DFT results

Al3 Ga5 Se7 Te1 in P3m1, No. 156 / DFT (LDA) (remark: doubtful: it includes the strain energy of another functional's geometry) / enthalpy of formation -0.58 eV/atom
Al1 Cu1 Ru1 in Cmcm, No. 63 / DFT-PBEsol / enthalpy of formation -0.15 eV/atom